Formula, Case, Method, Remark, "E_B(Hf 4f7/2) (adsorbate-free surface E_vac = 0, calibrated to one experimental line) [eV]"
clean monoclinic HfO2(001) slab, "surface Hf atom (bonded to 6 O and H; 1.2 Å below the adsorbate-free surface's top heavy atom) beside reacted B2H6 (split into BH2 (on Hf and O) and BH4 (on Hf)), adsorption density 0.95 nm⁻²", r2SCAN ΔSCF on r2SCAN+rVV10 geometries, "its lab check passed, but had no case like this; the surface is metastable, as it has a lower form; its calibration, in a metal, may not carry over; other products may be lower; less sure for a transition metal in a compound", 22.35